CsKCa₂Sb₂ in P4mm, tetragonal by hybrid DFT (HSE06) (remark: doubtful) -> hole mass (harmonic mean over directions) 2.613 m_e
ordered Hf₀.₇₅Zr₀.₂₅Si₂ in Cm, monoclinic by DFT (r2SCAN) -> energy of formation -0.59 eV/atom
ordered LaGa₀.₅Al₂.₅ in Amm2, orthorhombic, (010) face, 6.6 Å film by HSEsol+SOC (remark: doubtful: it includes the strain energy of another functional's geometry) -> surface energy 1.33 J/m2
Zr₂Co₂Ga in C2/m, monoclinic by BEEF-vdW -> density of states within about 0.4 eV of the Fermi level 0.967 states/eV per atom
CuClI in P1̄, triclinic, (100) face, 16.2 Å film by DFT (PBEsol) -> work function 6.00 eV
WMo2Ge6 in Immm, (010) surface, 4.1 Å film by hybrid DFT (HSE06) (remark: doubtful: it includes the strain energy of another functional's geometry) -> surface energy 1.77 J/m2
In₅GaP₆ in P1, triclinic by DFT (r2SCAN) -> lattice constant a 5.831 Å, lattice constant b 7.135 Å, lattice constant c 8.242 Å
Nb₆FeSn in Pm3̄, cubic, Al incorporated on the Fe sublattice (AlFe), 1 in 4 by DFT (r2SCAN) (remark: doubtful) -> substitution energy -3.18 eV
Sr₂MgIr₄Sb₃ in P4̄m2, tetragonal by MS-PBEl -> density of states within about 0.4 eV of the Fermi level 0.516 states/eV per atom
BaSrNiMoO₆ in F4̄3m, cubic by DFT (PBEsol) -> net moment 0.20 μB/atom
SrAl, (10-10) film, about 12 Å thick, with In for the outermost Al by TM -> computed band gap 0.00 eV
MgPb4S5 in Immm, neutral Pb vacancy (site 2 of 2), 30-atom cell, from the pure elements by DFT (PBEsol) -> defect formation energy 1.99 eV
Mg3ScZr2 in C2/m, neutral Mg vacancy (next to 6 Mg, 4 Sc and 2 Zr), 36-atom cell, from the pure elements by WC (remark: doubtful: it includes the strain energy of another functional's geometry) -> defect formation energy 1.77 eV
MnCr3Al4B4 in Cm by hybrid DFT (HSE06) -> computed band gap 0.00 eV
MgZn₂ in C2/c, monoclinic, (001) face, 12.1 Å film by DFT-LDA -> work function 3.95 eV
In₂Hf₂O₇ in C2/m, monoclinic by MACE-MPA-0 (machine-learned potential) (remark: doubtful: the cell is unstable against strain in DFT) -> bulk modulus 101 GPa
BaPtAl₂ in Cmcm, orthorhombic by hybrid DFT (HSE06) -> computed band gap 0.00 eV
Co₄NiSi₁₀ in I4/mmm, tetragonal, Ir incorporated on the Co sublattice (IrCo) (site 2 of 2), 12.5% Ir by DFT (r2SCAN) -> lattice constant a 3.786 Å, lattice constant c 26.85 Å, mean distance from the doped site to its 8 nearest neighbours 2.430 Å, change in volume per atom 2.110 %
Ti4GaAlN2 in P-6m2, (11-20) surface, 5.9 Å film by DFT (r2SCAN) -> surface energy 2.28 J/m2
Pd12Zn3Bi in P4/mmm by DFT (PBEsol) -> density of states within about 0.4 eV of the Fermi level 0.776 states/eV per atom
YSeF in P4/nmm by DFT (r2SCAN) -> lattice constant a 3.874 Å, lattice constant c 7.078 Å
Zn₂In₂O₅ in R3m, rhombohedral, (112̄0) face, 6.9 Å film by r2SCAN+D3(BJ)-ATM -> surface energy 1.11 J/m2
Fe₄IrCoSi₂ in P4̄m2, tetragonal by DFT (r2SCAN) -> density of states within about 0.4 eV of the Fermi level 0.442 states/eV per atom, spin polarisation near the Fermi level -3.10 %, largest spin moment on one atom 2.939 μB
Sn4S3Se3Te2 in Pm by DFT (PBEsol) -> density of states within about 0.4 eV of the Fermi level 0.228 states/eV per atom